{"compound": "MnRuZn4", "space_group": "Immm, #71", "method": "optB88-vdW", "remark": "not the ground state", "magnetic moment [μB/atom]": 0.62}
{"compound": "Ag3Mn3VS8", "space_group": "R-3m", "system": "-0.75% biaxial strain in the (0001) plane", "method": "PBEsol+DMFT", "largest lasting moment of a d shell in the paramagnet [μB]": 3.450, "largest instantaneous moment of a d shell [μB]": 3.653}
{"compound": "Fe10CoPt", "space_group": "P-1, #2", "method": "GGA-PBEsol", "density of states within about 0.4 eV of the Fermi level [states/eV per atom]": 0.795, "spin polarisation near the Fermi level [%]": -4.08, "largest spin moment on one atom [μB]": 2.625}
{"compound": "Sr3MgO4", "space_group": "Pm-3m, #221", "method": "MACE-MPA-0 (machine-learned potential)", "shear modulus (Hill average) [GPa]": 66.43, "Young's modulus (Hill average) [GPa]": 160.1, "elastic constant C11 [GPa]": 187.4, "elastic constant C12 [GPa]": 42.03, "elastic constant C44 [GPa]": 62.56, "Poisson's ratio (Hill average)": 0.205}
{"compound": "In3GaTe2S2", "space_group": "F222, #22", "method": "GGA-PBEsol", "lowest optical phonon at the zone centre (negative if imaginary) [cm⁻¹]": -54.57}
{"compound": "C7H9N", "space_group": "C2/c, #15", "method": "MS0", "theoretical smallest direct gap [eV]": 4.303}
{"compound": "Sc3HfAg4", "space_group": "P4/mmm", "method": "GGA-PBEsol", "formation energy [eV/atom]": -0.21}
{"compound": "Ti3Ir2NiIn2Si", "space_group": "Amm2, #38", "method": "r²SCAN", "volume [Å³/atom]": 15.6}
{"compound": "Mg2Hf2Ti", "space_group": "I4/mmm, #139", "method": "AM05", "density of states within about 0.2 eV of the Fermi level [states/eV per atom]": 0.726}
{"compound": "Mn13Fe3", "space_group": "Amm2, #38", "system": "-1.2% (100) biaxial strain", "method": "GGA-PBEsol", "remark": "doubtful", "longest distance from Mn to its first shell of neighbours [Å]": 2.536, "strain normal to the (100) plane [%]": 1.279}
{"compound": "BaCa2Zn2CdSn", "space_group": "R3m, #160", "method": "HSE", "remark": "without LO-TO splitting", "highest zone-center phonon [cm-1]": 184}
{"compound": "Hf4FeZn", "space_group": "P4/mmm, #123", "method": "HSE", "volume [Å³/atom]": 18.8}
{"compound": "C10H6Cl2N2S2", "space_group": "P-1, #2", "system": "P = 4 GPa", "method": "PBEsol+D3(BJ)", "electron effective mass [m_e]": 0.66}
{"compound": "ZnInGeN3", "space_group": "Cc", "method": "PET-OMAD-S (machine-learned potential)", "bulk modulus [GPa]": 156}
{"compound": "Na2SiN2", "space_group": "C2/m, #12", "system": "lattice parameters set to Na2CN2 values", "method": "MGGAC", "hole mass (harmonic mean over directions) [m_e]": 1.558}
{"compound": "SnC2N2Se2", "space_group": "P-1, #2", "method": "HLE16", "remark": "doubtful", "hole mass (harmonic mean over directions) [m_e]": 0.925}